Simulation summary

[MACE-MPA-0 (machine-learned potential)] Mn4Te3Se (R-3m), +1.5% uniaxial strain along [0001]: energy relative to the unstrained cell = 0.945 meV/atom, uniaxial stress, positive in tension = 0.875 GPa
[MACE-MPA-0 (machine-learned potential)] orthorhombic CoNiB (Ima2), -1.5% biaxial strain in the (001) plane: energy relative to the unstrained cell = 4.885 meV/atom, mean in-plane stress, positive in tension = -6.072 GPa
[SevenNet-l3i5 (machine-learned potential)] monoclinic Ta3Nb4VN8 (Cm), +1.2% biaxial strain in the (001) plane: energy relative to the unstrained cell = 5.816 meV/atom, mean in-plane stress, positive in tension = 7.036 GPa
[SevenNet-0 (machine-learned potential)] trigonal Cd2ZnS2Se (P3m1), +1.2% uniaxial strain along [11-20]: energy relative to the unstrained cell = 0.518 meV/atom, uniaxial stress, positive in tension = 0.545 GPa
[MACE-MPA-0 (machine-learned potential)] tetragonal La2RuAlO6 (I4/m), +1.2% uniaxial strain along [001]: energy relative to the unstrained cell = 1.088 meV/atom, uniaxial stress, positive in tension = 2.396 GPa
[MACE-MPA-0+D3(BJ) (machine-learned potential)] cubic AlLaO3 (Pm-3m), +1% uniaxial strain along [110]: energy relative to the unstrained cell = 1.120 meV/atom, uniaxial stress, positive in tension = 3.280 GPa
[CHGNet 0.3.0 (machine-learned potential)] In4NAs3 (Pmm2), +2% biaxial strain in the (010) plane, other dimensions held: energy relative to the unstrained cell = 5.269 meV/atom, mean in-plane stress, positive in tension = 1.613 GPa
[MACE-MPA-0 (machine-learned potential)] monoclinic Co3NiCu4 (C2), +1% biaxial strain in the (100) plane, other dimensions held: energy relative to the unstrained cell = 2.724 meV/atom, mean in-plane stress, positive in tension = 3.706 GPa
[PET-OMat-S (machine-learned potential)] tetragonal TiZnGa2 (P4/mmm), +1.5% uniaxial strain along [001]: energy relative to the unstrained cell = 1.631 meV/atom, uniaxial stress, positive in tension = 2.283 GPa
[PBE] tetragonal ordered Hf0.75Zr0.25O2 (P-42m), -1% uniaxial strain along [001]: energy relative to the unstrained cell = 1.012 meV/atom, uniaxial stress, positive in tension = -2.815 GPa
[PBE] triclinic Na7LiB4O10 (P1), -1% biaxial strain in the (001) plane: energy relative to the unstrained cell = 0.554 meV/atom, mean in-plane stress, positive in tension = -0.603 GPa
[PBEsol] cubic perovskite SrTiO3, +0.75% biaxial strain in the (111) plane: energy relative to the unstrained cell = 1.391 meV/atom, mean in-plane stress, positive in tension = 2.752 GPa
[MACE-MPA-0 (machine-learned potential)] rhombohedral ScGa3O6 (R3), +1.5% uniaxial strain along [11-20]: energy relative to the unstrained cell = 1.582 meV/atom, uniaxial stress, positive in tension = 3.244 GPa
[MACE-MPA-0 (machine-learned potential)] orthorhombic CdZnGeO4 (Imma), +1% biaxial strain in the (010) plane: energy relative to the unstrained cell = 1.743 meV/atom, mean in-plane stress, positive in tension = 2.297 GPa
[PBEsol] Cu2CdSnO4 (C2/m), +1% biaxial strain in the (001) plane: energy relative to the unstrained cell = 1.677 meV/atom, mean in-plane stress, positive in tension = 2.217 GPa
[PBEsol] 27R-SiC (R3m), +1.6% uniaxial strain along [11-20], other dimensions held: energy relative to the unstrained cell = 3.824 meV/atom, uniaxial stress, positive in tension = 7.621 GPa
[PET-OMat-S (machine-learned potential)] trigonal CuGaS2 (P3m1), +2% biaxial strain in the (0001) plane, other dimensions held: energy relative to the unstrained cell = 7.792 meV/atom, mean in-plane stress, positive in tension = 3.051 GPa
[PET-OMAD-S+D3(BJ) (machine-learned potential)] rhombohedral Bi4Te2Se (R-3m), +1.6% uniaxial strain along [1-100], other dimensions held: energy relative to the unstrained cell = 1.632 meV/atom, uniaxial stress, positive in tension = 1.057 GPa
[PET-MAD-S 1.6 (machine-learned potential)] rock-salt TaC, -2% uniaxial strain along [111]: energy relative to the unstrained cell = 3.255 meV/atom, uniaxial stress, positive in tension = -4.593 GPa
[PBE] orthorhombic ordered W0.75Mo0.25O3 (Pmmm), -1% uniaxial strain along [100]: energy relative to the unstrained cell = 2.724 meV/atom, uniaxial stress, positive in tension = -6.123 GPa
[r2SCAN] orthorhombic Ba2SrTi3O9 (Amm2), -0.75% uniaxial strain along [100]: energy relative to the unstrained cell = 0.556 meV/atom, uniaxial stress, positive in tension = -1.793 GPa
[PET-MAD-S 1.6 (machine-learned potential)] δ-TiN, +1.5% biaxial strain in the (001) plane: energy relative to the unstrained cell = 7.722 meV/atom, mean in-plane stress, positive in tension = 8.331 GPa
[PET-MAD-S 1.6 (machine-learned potential)] TaNb3C4 (Pmm2), +3.6% biaxial strain in the (100) plane, other dimensions held: energy relative to the unstrained cell = 57.50 meV/atom, mean in-plane stress, positive in tension = 21.01 GPa
[SevenNet-l3i5 (machine-learned potential)] CoTiO2Br2, atomically thin sheet, +1% uniaxial strain in its plane, at right angles to a shortest lattice vector: energy relative to the unstrained cell = 0.780 meV/atom, uniaxial stress, positive in tension = 1.128 N/m